First-principles data

| Compound | Symmetry | System | Theory | Remark | Result | measured |
|---|---|---|---|---|---|---|
| Nb3Mo3PtAl | #146 | neutral platinum-site vacancy, simulation box of 32 atoms | OFR2 | - | DOS within ~0.4 eV of EF 0.999 states/eV per atom | - |
| TaNb4Si3 | #140 | (101) surface plane, 9.0 Å thick film | DFT (PBEsol) | - | surface energy γ 2.45 J/m2 | - |
| V4NiGa | #65 | (010) surface plane, 12.4 Å thick film | HSE12 | - | DOS within ~0.2 eV of EF 0.564 states/eV per atom | - |
| Sr3Ca3Ga4P8 | #5 | - | r²SCAN+D3(BJ) | - | electron effective mass 0.43 m₀ | - |
| Mo (molybdenum) | #229 | substitutional silver, 1 out of 32 | HISS | - | DOS within ~0.4 eV of EF 0.405 states/eV per atom | - |
| Pt2Au19Cu14 | #1 | closely spaced dopants | EAM (force field) | - | pair interaction energy E_int (negative values indicate attraction) -0.113 eV | - |
| MgNiSi | #62 | - | hybrid DFT (HSE06) | - | DOS within ~0.4 eV of EF 0.274 states/eV per atom | - |
| LaSn | #63 | (001) surface plane, 11.0 Å thick film | hybrid DFT (HSE06) | - | E_vac − EF 3.18 eV | - |
| WNiAl | #65 | (100) surface plane, 8.1 Å thick film | hybrid DFT (HSE06) | - | E_vac − EF 4.48 eV | - |
| Nb2Pt9Au | #123 | tantalum substitutional on niobium, 1 out of 8 | PET-MAD-S 1.6 (machine-learned potential) | - | substitution energy -0.17 eV | - |
| In2GaPSb2 | #156 | (11-20) surface plane, 8.7 Å thick film | r²SCAN+rVV10 | doubtful: it includes the strain energy of another functional's geometry | surface energy γ 0.59 J/m2 | - |
| Bi3InTe6 | Cmc21 | (010) surface, 7.6 Å film | PBEsol+D3(BJ) | - | theoretical direct gap Eg,dir 0.633 eV | - |
| Mg2Zn3S3Te2 | R3m | - | DFT (r2SCAN) | - | atomic volume 24.4 Å^3/atom | - |
| TiRuCoAl | F-43m | (110) surface, 8.3 Å film | DFT (PBEsol) | - | E_vac − EF 4.58 eV | - |
| KTl2Br3 | #71 | (010) surface plane, 6.5 Å thick film | DFT (r2SCAN) | - | surface energy γ 0.10 J/m2 | - |
| PbGe2F6 | #12 | (010) surface plane, 10.4 Å thick film | DFT (LDA) | - | electron affinity χ 2.74 eV | - |
| Ge5Si4C | #44 | aluminum substitutional on silicon (site 1 of 4), 1 out of 20 | PET-OMat-S (machine-learned potential) | - | substitution energy -0.26 eV | - |
| ordered Si0.5Ge0.5 | #58 | - | hybrid DFT (HSE06) | - | theoretical bandgap 1.14 eV | Si0.5Ge0.5 (alloy, amorphous): optical gap 1.45 eV (film, hydrogenated a-Si,Ge:H, about 50 at.% Ge, glow discharge, Tauc plot) |
| ordered Ge0.5Si0.5O2 | #65 | (010) surface plane, 6.1 Å thick film | hybrid DFT (HSE06) | - | nearest-neighbor distance averaged over all atoms 1.767 angstrom; extent of the slab's atomic coordinates along the surface normal 5.559 angstrom; minimum distance between any two atoms 1.674 angstrom | - |
| Pb6Sn4S6Te3Se | Cm | - | DFT (PBEsol) | - | E_f -0.44 eV atom⁻¹ | - |
| Fe3Si (triiron silicide) | #194 | (0001) surface plane, 6.1 Å thick film | DFT (PBEsol) | - | E_vac − EF 5.05 eV | - |
| epsilon-InSe | P-6m2 | Cu substituting for Se (site 1 of 2), 1 in 16 | rVV10 | doubtful: the moment doesn't fit the electron count, so bands are partly filled on this k-mesh | net spin magnetic moment per cell 0.778 μ_B; maximum site-projected spin moment 0.084 μ_B | - |
| InSn | #141 | - | DFT (PBEsol) | - | atomic volume 26.0 Å^3/atom | - |
| Hf2SnS4Se2 | #8 | neutral hafnium-site vacancy (site 1 of 2), simulation box of 27 atoms | HSE06+D3(BJ) | - | theoretical width of the largest electronic gap close to EF 1.227 eV; theoretical electronic gap between occupied and empty levels 0.210 eV | - |
| ZrTe2 (zirconium(IV) telluride) | #166 | - | HSE06+D3(BJ) | - | DOS within ~0.2 eV of EF 0.145 states/eV per atom | - |
| UNi4Zn | #216 | magnesium substitutional on zinc, 1 out of 4 | HLE17 | - | DOS within ~0.4 eV of EF 1.874 states/eV per atom | - |
| Ta2Pt4Ni3 | C2/m | (001) surface, 7.5 Å film | HISS | - | E_vac − EF 4.84 eV | - |
| VO2 (vanadium(IV) oxide) | #2 | (010) surface plane, 15.0 Å thick film | DFT (PBEsol) | - | E_vac − EF 4.77 eV | VO2 (P21/c): work function 4.81 eV |
| ScPt2Zn2Ga2 | #166 | - | DFT (r2SCAN) | - | cell length a 4.355 angstrom; c-axis lattice parameter 20.79 angstrom; density 10.29 g/cm^3; nearest-neighbor distance averaged over all atoms 2.562 angstrom; minimum distance between any two atoms 2.517 angstrom | - |
| CsLiCdSe2 | #119 | - | DFT (LDA) | - | electron effective mass 0.17 m₀ | - |
| In2AgAuAs4 | P-1 | - | PET-MAD-S 1.6 (machine-learned potential) | doubtful: it relaxed to a cell whose proportions differ from the given one's by over 8% | mixing enthalpy with respect to C2/m InAuAs2 and C2/m InAgAs2 -4.265 meV atom⁻¹ | - |
| MgSc2Pt2 | #127 | - | PET-OMAD-S (machine-learned potential) | - | shear modulus (VRH average) 34.95 GPa; E_VRH 94.70 GPa; single-crystal elastic constant C11 147.4 GPa; single-crystal elastic constant C12 89.99 GPa; single-crystal elastic constant C13 93.98 GPa; single-crystal elastic constant C33 129.2 GPa | - |